Simulation summary

We ran LAK on r²SCAN geometries on an In atom (neighbours O at 2.04, 2.11, 2.15, 2.16 and 2.21 Å; nearest metal In at 3.13 Å; 2.56 Å from the defect) at an O vacancy (charge +1; the missing O was bonded to 2 In and 1 Ga; nearest metals Ga at 2.0 Å, In at 2.3 Å, In at 2.6 Å, Zn at 2.8 Å and In at 3.1 Å) in InGaZnO₄ (amorphous, quench rate = 270 K/ps) (remark: not checked against measurements; a learned potential made the glass; the isotropic part lacks core polarization; this form is never the stable one in HSE06) and found that its ¹¹⁵In hyperfine tensor average (Axx + Ayy + Azz)/3 is 93.0 MHz, its smallest-magnitude eigenvalue of the In-115 hyperfine matrix is 88.0 MHz, its A_mid(¹¹⁵In) (hyperfine principal value of intermediate magnitude) is 89.0 MHz and its largest-magnitude eigenvalue of the In-115 hyperfine matrix is 103 MHz.